AgAuYTlO4 [P-6m2], 2 + 2 superlattice | PBEsol | mass density: 8.483 g/cm3 | average nearest-neighbor distance ⟨d$_{NN}$⟩: 2.084 Å | cell length a: 3.483 Å | c-axis lattice parameter: 24.67 Å | mean Y–neighbor distance (6 nearest neighbors): 2.256 Å | mean Tl–neighbor distance (6 nearest neighbors): 2.293 Å
TiSnS$_2$TeSe [P3m1], 1 + 1 superlattice | LDA | electronic DOS in a window of about ±0.4 eV centered on the Fermi energy: 0.219 states/eV per atom
ordered Cd$_{0.75}$Zn$_{0.25}$Te$_{0.25}$S$_{0.25}$Se$_{0.5}$ [Pm], 3 + 3 superlattice | PBE (remark: doubtful: the cells may differ in a second way, such as a distortion that only some of them made, so their differences needn't come from the stated change) | electron effective mass: 0.08 mₑ
cubic perovskite BaZrO$_3$ | PBE | electron effective mass: 0.51 mₑ
ordered PtSe$_{0.5}$S$_{0.5}$Te [P3m1], 2 + 2 superlattice | PBE+D3(BJ) | ΔE$_f$: -0.39 eV per atom
platinum sulfide PtS$_2$, 2D slab, two layers, turned 180°, S over S | r²SCAN+D3(BJ)+SOC | calculated electronic band gap: 1.68 eV
FeCo2Ni [P4/mmm] | LDA | electronic DOS in a window of about ±0.4 eV centered on the Fermi energy: 0.908 states/eV per atom | spin polarization around the Fermi energy: -51.56 % | maximum local spin moment: 2.708 Bohr magnetons
Rb4KNaAu2O2 [P4/mmm], 1 + 1 superlattice | PBEsol | electron effective mass: 0.33 mₑ
gallium selenide GaSe, 2D slab, two layers, turned 180°, Se over Ga | LDA | ionization energy: 5.65 eV
SnBiSbTe$_4$, 2D slab, two layers, turned 180°, Te over Bi | optB88-vdW (remark: doubtful) | ionization energy: 5.25 eV
bismuth selenide Bi$_2$Se$_3$, 2D slab, two layers, turned 180°, Se over Bi | HSE06 | calculated electronic band gap: 0.97 eV
ordered ZrTaSi$_{1.5}$Ge$_{0.5}$ [Pm] | MS2 (remark: doubtful: it includes the strain energy of another functional's geometry) | ΔE$_f$: -0.32 eV per atom